Calculated properties

At the r²SCAN+rVV10 with HSE06 band edges + a hydrogenic model with r²SCAN's band mass level, a Mg interstitial defect (Mgᵢ) in BiSbTe₃ [P2/m, No. 10] (an ordered alloy) (remark: an unsure finite-size correction; a lower state may be missing; spin-orbit coupling matters here, and is left out; this method missed its lab check) shows a transition level above valence band (+2/+1) of 0.60 eV, a transition level below conduction band (+2/+1) of 0.00 eV, a transition level above valence band (+1/0) of 0.60 eV and a transition level below conduction band (+1/0) of 0.00 eV.
At the harmonic transition-state theory on RPBE//rev-vdW-DF2 level, the reaction Rh(MeCp)(chd)* + O* → Rh(chd)* + cyclo[C(CH3)(O)CHCHCHCH]* on Rh(100) (chd: 1,3-cyclohexadiene) (remark: the path may rise further; only an estimate, as no saddle converged) shows a log10 of the backward rate constant in s⁻¹ (300 °C, per site at unit coverages) of -1.8.
At the binary-encounter-Bethe (BEB) theory on G0W0 levels//ωB97X-D3(BJ) level, gaseous BCl2(OH2) (name: aquadichloroboron) (remark: not checked against measurements) shows a total electron-impact ionization cross section at 50 eV of 11.2 Å², a total electron-impact ionization cross section at 70 eV of 11.7 Å², a total electron-impact ionization cross section at 100 eV of 11.2 Å², a total electron-impact ionization cross section at 200 eV of 8.72 Å², a total electron-impact ionization cross section at 500 eV of 5.05 Å² and a total electron-impact ionization cross section at 1000 eV of 3.04 Å².
At the rev-vdW-DF2 level, the band of the bend of OH bonded to In and Zn (the higher in wavenumber of 2 such; one mode per cell) at the reacting site after the step O-H* + O-SiH2(NEt2)* → (O)2SiH2* + HNEt2 (earlier: SiH2(NEt2)2 binds at O-H and loses NEt2 as HNEt2) on a-InGaZnO₄ with 6.9 surface OH sites per nm² (1.2 nm² cell) (remark: not checked against measurements; one small patch, and a learned potential made the glass; the product may have lower forms) shows an infrared intensity (per cell, field normal to the surface) of 0.4 km/mol.
According to RPBE//r²SCAN+rVV10, the reaction O-H* + Nb(NtBu)(NEt2)3 → O-Nb(NtBu)(NEt2)2* + HNEt2 (first ligand exchange) on α-cristobalite SiO2(101) with 4.9 single silanols per nm² (1.63 nm² cell) (remark: not checked against measurements) has an adsorption energy before reaction (negative if bound) of 0.43 eV, a reaction energy (from the separated reactants to the separated products) of -0.63 eV, a reaction energy (from the separated reactants to the separated products, at the best site found) of -0.80 eV, a reaction energy (from the separated reactants to the adsorbed products, before desorption) of 0.56 eV and a desorption energy of the gaseous product of -1.19 eV.
At the PW6B95-D3(BJ)//ωB97X-D3(BJ) level, the pre-reactive complex for gas-phase ligand exchange between NiCl₂ and SiH₂I₂ to form NiClI and SiH₂ClI (triplet) (remark: not checked against measurements) shows an enthalpy at 298 K relative to the separated reactants of -54.9 kJ/mol.
At the HSE06 level, V_O near the interfaces of SiO₂ on polar-terminated GaN (3.0 Å into the amorphous SiO2 from interface 1, the Ga face, (0001), of GaN against SiO2, total charge 0, reaction: among the atoms of Si-Si + a free H atom, a step that breaks Ga-O and forms Si-H) (remark: one path at one site in one model; a more direct path may be much lower; the start was held apart, and is no minimum; a doubtful saddle; no saddle lies above both ends; not checked against measurements) shows a forward barrier of 0.00 eV.
At the TASK on r²SCAN geometries level, MgZnO2 (Pmc21) with Sn on 3.12% of the Mg sites (6.6×10²⁰ cm⁻³) (ordered alloy, periodic array of neutral dopants, at the undoped r2SCAN lattice, no spin-orbit coupling) (remark: not checked against measurements) shows a shift on doping of the lowest level into which the conduction band edge splits of -2.124 eV, a spectral weight of the lowest level into which the conduction band edge splits of 12 %, a shift on doping of the second-lowest level into which the conduction band edge splits of 0.198 eV and a spectral weight of the second-lowest level into which the conduction band edge splits of 86 %.
According to r²SCAN-D4/SMD//B3LYP-D4, the aqueous cleavage of the Si-H bond of SiH-H on an edge of a ten-atom cage cut from silicon and capped with H, as on a (100) face (a cluster model of silicon) by OH⁻ with N(CH3)4⁺ (3 further explicit waters, etchant at 1 mol/L, its parts already together, an alternative to the lowest path found, associative path) (remark: this method missed its lab check) has a Gibbs energy barrier at 25 °C (largest rise from the reactants or any minimum reached first) of 51.6 kJ/mol.
At the rev-vdW-DF2 level, the reaction Ni(iPr-dad)2(g) + 24 N2O(g) → Ni(s) + 12 CO2(g) + 4 HCN(g) + 14 H2(g) + 24 N2(g) (iPr-dad: 1,4-diisopropyl-1,4-diazabutadiene) (remark: this method missed its lab check, putting depositions too far uphill) shows an electronic reaction energy of -43.96 eV, a reaction free energy with each gas at 1 bar (200 °C) of -67.63 eV, a reaction free energy with each gas at 1 bar (300 °C) of -71.70 eV and a reaction free energy with each gas at 1 bar (400 °C) of -75.84 eV.
At the r²SCAN on HSE06 geometries level, Mg on Zr's site next to Ti on Zr's site in monoclinic ZrO2 [P21/c] (charge -1, spin 1/2, about C1 symmetry, nucleus: Ti with 7 O at 1.78 to 2.51 Å, part of the defect, 4.22 Å from the atom with the most spin) (remark: transition-metal guests' couplings missed their lab check; this charge is never the stable one; in a test radical the isotropic part was over 25% off the all-electron value) shows an isotropic ⁴⁷Ti hyperfine coupling a of 0.00 MHz and an axial ⁴⁷Ti hyperfine coupling b (A∥ = a + 2b) of -0.04 MHz.
According to optB88-vdW on rev-vdW-DF2 geometries, an ordered monolayer of the carboxylic acid C7H6O2 (R-COOH → RCOO* + ½ H2, R = phenyl) on pristine (0001) facet of Re (remark: not checked against measurements; a small difference, which magnifies errors; at one density or more, a ring has leant over, and binds through its carbons) has a reaction energy per added molecule (on going from 3.81 to 4.36 per nm², negative if favourable) of -0.7 eV and a reaction energy per added molecule (on going from 4.36 to 5.08 per nm², negative if favourable) of -3.6 eV.
According to HSE06, O_i near the a-ZrO₂/a-SiO₂ interface (0.8 Å into the amorphous ZrO2 from interface 1, bonded to 2 O at charge +2, bonded to 3 Zr at charge -2) (remark: one site in one model; the defect moves or rebonds away from this site; not converged with the cell's size; its depth differs with its charge; this method missed its lab check; includes rebonding) has a mass-weighted displacement ΔQ between the charge states (0/-2) of 23.4 amu^½ Å.
At the rev-vdW-DF2 level, a 4-atom Fe cluster on hydroxylated monoclinic HfO2(-111), with 2.3 terminal OH and 2.3 bridging OH per nm² (lowest form found, unreacted with the surface) (remark: the same calculation in r2SCAN+rVV10 missed its lab check; may include a change of the surface itself; rests on an intact structure that is metastable against reacting with the surface) shows an energy to detach one atom as an isolated adatom of 1.69 eV.
According to HSE06 on r²SCAN geometries, the recoil ejection of SiH from the surface of Si0.5Ge0.5(100)-(2×1), with one H on each dimer atom, then modified (added O: 0.8 per nm²) (kick along the outward normal to the group SiH as a whole, which has 1 Si-Si, 1 Si-Ge and 1 Si-O bonds to the surface and whose Si lies 1.38 Å below the highest atom, 1.22 nm² cell at 0 K) (remark: not checked against measurements) has a frozen-atom removal energy (to take neutral SiH far away with every atom frozen) of 8.44 eV.
At the PBE0-D3(BJ)//ωB97X-D3(BJ) level, the silylation channel of the gas-phase WO₂Cl₂ + SiH₂Cl₂ reaction leading to WO₂(SiHCl₂)Cl + HCl (remark: not checked against measurements) shows an activation enthalpy at 298 K (from separated reactants, singlet path) of 154.0 kJ/mol.
At the r²SCAN with a full core hole level, an O atom (neighbours Ga at 1.92 Å (which has 4 O), In at 2.15 Å (5 O), In at 2.25 Å (6 O), In at 2.34 Å (6 O); 3.96 Å from the defect) at an O vacancy (charge +2; the missing O was bonded to 1 In and 2 Ga; nearest metals Ga at 2.1 Å, In at 2.3 Å, Ga at 2.4 Å, Ga at 3.0 Å and In at 3.5 Å) in amorphous In-Ga oxide (In:Ga = 1:1) (remark: such values missed their lab check; a learned potential made the glass) shows a shift of the onset of the O K-edge absorption (relative to the same atom without the defect) of 0.49 eV and a shift of the centroid of the O K-edge absorption (relative to the same atom without the defect) of -0.25 eV.
At the PBEsol (partly with r²SCAN force constants) + T-matrix and Boltzmann transport level, a Cu atom occupying a Zn lattice site (CuZn) in ZnO (charge +1, 2 unpaired electrons, no free-carrier scattering, 1e20 defects/cm³) (remark: the same calculation in r2SCAN missed its lab check on dopants that give free carriers; leaves out scattering by the defect's spin or reorientation; the change in the bonds probably reaches beyond the atoms calculated; from a small supercell, whose images affect the defect strongly; the longest shear waves are probably too slow; sensitive to a small gap between the defect's levels) shows a mean phonon-defect scattering rate from the mass change alone (0.5 THz) of 9.9e-06 ns⁻¹ and a mean phonon-defect scattering rate from the mass change alone (1 THz) of 0.00016 ns⁻¹.
According to r²SCAN molecular dynamics, the recoil ejection of RuO from the surface of (0001) surface of ruthenium, initially bare, with 1.3 oxygen atoms added per square nanometer (kick along the outward normal to the group RuO as a whole with ligands that it shared with its neighbours, which has 9 Ru-Ru and 2 O-Ru bonds to the surface and whose Ru lies 1.09 Å below the highest atom, 0.76 nm² cell at 0 K, one trajectory after a recoil of 10.3 eV, the departing fragment being the kicked atoms with any ligands that hung on them, less any that have broken away) has a greatest force pulling the departing fragment back of 4.91 eV/Å and a rise of the departing fragment at the greatest force of 0.65 Å.
According to HSE06, a vanadium atom occupying a Pb lattice site in Pb₂ZrTiO₆ [R3m, No. 160] (on the 3a site with 9 O neighbours at a mean 2.77 Å) (remark: less sure for a partly filled d or f shell; the carriers may be the host's own; a charge may not be stable; the host's gap is unsure; this method missed its lab check) has a transition level above valence band (0/-1) of 3.14 eV, a transition level below conduction band (0/-1) of 0.78 eV, a transition level above valence band (-1/-3) of 3.36 eV and a transition level below conduction band (-1/-3) of 0.56 eV.
At the PBEsol level, the band of the antisymmetric Sn-H stretch of SnH3 bonded to Ge (one mode per cell) at the reacting site after the step SnH4(g) → SnH3* + H* (at neighbouring atoms of two dimers in one row (bare Ge and bare Ge)) on clean Si(001)-2×1 (2.4 nm² cell) (remark: the product may have lower forms) shows a harmonic wavenumber of 1889 cm-1.
According to rev-vdW-DF2, an ordered monolayer of the carboxylic acid C11H5F17O2 (R-COOH → RCOO* + H*, R = 1H,1H,2H,2H-perfluorodecyl, H* on a surface anion) on bare tetragonal SrTiO3(001), TiO2-ended (1.65 molecules per nm², 1 per cell) (remark: this kind of calculation missed its lab check; such tilts were far too large) has a tilt of the tails from the surface normal of 72 degrees.
At the r2SCAN level, a free-standing (112) nanofilm (thickness 0.68 nm) of NbAs [I4₁md, No. 109] (6 atomic layers, unlike faces with the top one Nb-terminated, with 3.2 Cl atoms/nm² adsorbed in an ordered layer on the top face, 300 K, current along [1-10]) (remark: not checked against measurements; magnetic here, unlike the bulk, perhaps spuriously; functionals differ widely on its moments; very sensitive to the Fermi level; for the clean film: gapped, so only thermal carriers conduct and the value is very unsure) shows a ratio to the clean film's ballistic conductance (along the same crystal direction) of 3.36.
According to r2SCAN, a Ge vacancy near the interface of Al2O3 on Ge(001) (7.6 Å into the Ge from interface 1, the upper (001) face of Ge against Al2O3, at a site bonded to 4 Ge) (remark: one site in one model; shallow levels aren't counted) has a stable charge across the gap of Ge of -2 e.